| formula | case | functional | remark | result |
|---|---|---|---|---|
| α-quartz SiO2(10-10) with 7.6 × 10¹⁴ vicinal silanols cm⁻² | etch step (*O)3Si(OH) + HF(g) + NH3(g) → (*O)3SiF + H2O(g) + NH3(g) (HF replacing OH, with NH3 as the proton's relay), 1.31 nm² cell | RPBE//r²SCAN+rVV10 | r2SCAN+rVV10 missed its lab check on barriers; a higher saddle may lie on the way; a proton is already shared or passed in the adsorbed state; the saddle covers only a later part of the step | ΔE‡ relative to the adsorbed reactants 1.54 eV; effective activation energy E_a,eff (largest rise from any state to any subsequent state, desorption included) 1.54 eV |
| amorphous Si3N4 slab bearing 4.3 NH2 and 4.3 NH per square nanometer of surface | etch step (*N)2SiF2 + HCl(g) → (*N)SiClF2 + *NH (HCl breaking the Si-N back bond; once the site has reacted with 1 HF), at the Si that starts bonded to F at 1.59, F at 1.61, N at 1.73 and N at 1.75 Å, whose 1.73 Å bond breaks, 1.16 nm² cell | r²SCAN+rVV10 | this method missed its lab check on barriers; a higher saddle may lie on the way; a proton is already shared or passed in the adsorbed state; its edge-sharing tetrahedra may be unusually reactive; one patch of a glass that a learned potential made; one site of one small amorphous model; the surface is metastable, as it has a lower form | ΔE‡ relative to the adsorbed reactants 1.82 eV |
| clean Ge(001)-2×1 at an in-plane strain of −3.0% | reaction Si2H6(g) → SiH3* + SiH3* (dissociative adsorption; the two halves go to the two atoms of one dimer) at whichever two nearby dimer atoms give the lowest path (bare Ge and bare Ge), 2.41 nm² cell | r²SCAN+rVV10 | this method missed its lab check on barriers; a lower path may exist | forward reaction barrier from the adsorbed state 0.99 eV; transition-state energy relative to the separated reactants 0.44 eV; reverse reaction barrier 2.39 eV; overall activation energy, largest rise from any state to a later one 0.99 eV |